Computed values

TaW2Ti (space group Imm2) by DFT (PBEsol) -> N(E) within ~0.2 eV of E_F 0.897 states/eV per atom, mean Fermi speed 4.293 10⁵ m/s, shear modulus (VRH average) 81.64 GPa, E_VRH 218.7 GPa, Poisson's ratio (Hill) 0.340, v_L (polycrystal) 4.681 km/s
orthorhombic GaInNAs (space group Pmn2₁), -2% equibiaxial strain in (001) by HSE06 hybrid DFT -> N(E) within ~0.2 eV of E_F 0.011 states/eV per atom, energy difference ΔE with respect to the unstrained lattice 6.547 meV atom⁻¹, average in-plane stress (tensile positive) -2.867 GPa
trigonal CoPdSn₂ (space group P3̄m1) by HSE06 hybrid DFT -> N(E) within ~0.2 eV of E_F 0.399 states/eV per atom, mean Fermi speed 9.020 10⁵ m/s
orthorhombic Pd₅Ag₃ (space group Cmmm), +1.6% axial strain in the [010] direction by LDA (VWN) -> N(E) within ~0.2 eV of E_F 0.845 states/eV per atom
hexagonal LaRhGe (space group P6̄m2) by r2SCAN meta-GGA -> N(E) within ~0.2 eV of E_F 0.927 states/eV per atom, mean Fermi speed 3.552 10⁵ m/s, ħω_p (directional average) 4.330 eV, intraband plasma frequency ω_p (E ∥ ab) 4.716 eV, ω_p ∥ c 3.431 eV, mean ρ_0 × λ over crystal directions 12.09 10⁻¹⁶ Ω m²
orthorhombic InB₄Sb₅ (space group Imm2) by DFT-LDA -> N(E) within ~0.2 eV of E_F 0.112 states/eV per atom
orthorhombic Zr₂Zn₃Ga (space group Pmm2) by optB88-vdW -> N(E) within ~0.2 eV of E_F 0.537 states/eV per atom
orthorhombic V₃B₄ (space group Immm), +2% [100] uniaxial strain, lateral dimensions fixed by DFT (PBEsol) -> N(E) within ~0.2 eV of E_F 0.408 states/eV per atom, energy difference ΔE with respect to the unstrained lattice 6.621 meV atom⁻¹, uniaxial stress (tension positive) 12.47 GPa
monoclinic PtMnTe₄ (space group P2/m) by r2SCAN+rVV10 (remark: not the ground state) -> N(E) within ~0.2 eV of E_F 0.342 states/eV per atom, spin polarisation near the Fermi level 57.03 %, maximum atom-resolved spin moment 3.861 μB
trigonal TaNb₃C₂P₂ (space group P3m1) by r2SCAN+SOC -> N(E) within ~0.2 eV of E_F 0.321 states/eV per atom
tetragonal GeNi₃Si₂ (space group P4mm), with the lattice vectors of PtNi₃Si₂ by mBEEF -> N(E) within ~0.2 eV of E_F 0.427 states/eV per atom
orthorhombic Sc₂AgGa₃ (space group Pmm2) by BLYP -> N(E) within ~0.2 eV of E_F 0.614 states/eV per atom
tetragonal Cd₂SSe (space group I4₁/amd), -1.5% equibiaxial strain in (001) by DFT (PBEsol) -> N(E) within ~0.2 eV of E_F 0.213 states/eV per atom, energy difference ΔE with respect to the unstrained lattice 4.457 meV atom⁻¹, average in-plane stress (tensile positive) -2.366 GPa
orthorhombic Au₄Al (space group Cmmm) by r2SCAN+D4+SOC -> N(E) within ~0.2 eV of E_F 0.283 states/eV per atom
B3 TiN by r2SCAN meta-GGA -> N(E) within ~0.2 eV of E_F 0.391 states/eV per atom, mean Fermi speed 5.478 10⁵ m/s, shear modulus (VRH average) 91.58 GPa, E_VRH 240.6 GPa, relative energy (rocksalt phase = 0) 307.3 meV atom⁻¹, Poisson's ratio (Hill) 0.313; vs expt.: TiN (Fm-3m): Young's modulus = 343 GPa, Poisson's ratio = 0.19 (polycrystal, 298 K); TiN (cubic, Fm-3m): shear modulus = 192 GPa
tetragonal La₂Pd₂PNO₂ (space group P4mm) by optPBE-vdW -> N(E) within ~0.2 eV of E_F 0.313 states/eV per atom
orthorhombic ScV₂N₃ (space group Immm), with the lattice vectors of ScTi₂N₃ by r2SCAN meta-GGA -> N(E) within ~0.2 eV of E_F 0.678 states/eV per atom, ħω_p (directional average) 4.459 eV, mean ρ_0 × λ over crystal directions 8.639 10⁻¹⁶ Ω m²
tetragonal MgNbPt₂ (space group P4/mmm) by optB88-vdW -> N(E) within ~0.2 eV of E_F 0.419 states/eV per atom
Sc6O (space group P-31m) by r2SCAN meta-GGA -> N(E) within ~0.2 eV of E_F 1.439 states/eV per atom
trigonal MnNi₃Ga₂ (space group P3̄m1), -0.75% equibiaxial strain in (0001) by DFT-LDA -> N(E) within ~0.2 eV of E_F 0.597 states/eV per atom, spin polarisation near the Fermi level -25.70 %, maximum atom-resolved spin moment 3.300 μB
Mo2Ru4CuAl (space group R-3m) by vdW-DF-cx -> N(E) within ~0.2 eV of E_F 0.288 states/eV per atom
hexagonal ZrNbC (space group P6̄2m) by HSE12+SOC -> N(E) within ~0.2 eV of E_F 0.511 states/eV per atom
CdNi2Si2 (space group I4/mmm) by SCAN -> N(E) within ~0.2 eV of E_F 0.466 states/eV per atom
cubic TiRuRhSn (space group F4̄3m) by DFT (PBEsol) -> N(E) within ~0.2 eV of E_F 1.190 states/eV per atom, mean Fermi speed 1.903 10⁵ m/s, ħω_p (directional average) 2.985 eV, mean ρ_0 × λ over crystal directions 11.39 10⁻¹⁶ Ω m²
cubic CuHf₃N₄ (space group Pm3̄m) by BEEF-vdW -> N(E) within ~0.2 eV of E_F 0.300 states/eV per atom, shear modulus (VRH average) 138.7 GPa, E_VRH 350.7 GPa, elastic stiffness constant C11 468.6 GPa, elastic stiffness constant C12 137.6 GPa, elastic stiffness constant C44 123.2 GPa
tetragonal ScRhPt₂ (space group P4/mmm) by DFT-LDA -> N(E) within ~0.2 eV of E_F 0.789 states/eV per atom, mean Fermi speed 4.438 10⁵ m/s
tetragonal TaRhPtZn (space group I4̄m2) by vdW-DF -> N(E) within ~0.2 eV of E_F 0.447 states/eV per atom, mean Fermi speed 2.730 10⁵ m/s
tetragonal ZnPt₅P (space group P4/mmm) by HSE06 hybrid DFT -> N(E) within ~0.2 eV of E_F 0.323 states/eV per atom
tetragonal AgCu₂AuSn₂ (space group I4mm), +1.8% [110]/[001] shear strain by r2SCAN meta-GGA -> N(E) within ~0.2 eV of E_F 0.296 states/eV per atom, energy difference ΔE with respect to the unstrained lattice 0.376 meV atom⁻¹, shear stress 0.358 GPa
cubic CaYIr₄ (space group F4̄3m), +2% equibiaxial strain in (001) by r2SCAN meta-GGA -> N(E) within ~0.2 eV of E_F 0.863 states/eV per atom, energy difference ΔE with respect to the unstrained lattice 10.87 meV atom⁻¹, average in-plane stress (tensile positive) 4.828 GPa
MnFeAl2 (space group Fm-3m) by DFT (PBEsol) -> N(E) within ~0.2 eV of E_F 1.152 states/eV per atom, mean Fermi speed 2.189 10⁵ m/s, spin polarisation near the Fermi level -83.39 %, elastic stiffness constant C11 162.1 GPa, elastic stiffness constant C12 173.1 GPa, elastic stiffness constant C44 118.2 GPa
trigonal CaScCu₂Ge₂ (space group P3̄m1) by DFT (PBEsol) -> N(E) within ~0.2 eV of E_F 0.401 states/eV per atom, shear modulus (VRH average) 51.68 GPa, E_VRH 127.3 GPa, elastic stiffness constant C11 195.2 GPa, elastic stiffness constant C12 47.86 GPa, elastic stiffness constant C13 42.16 GPa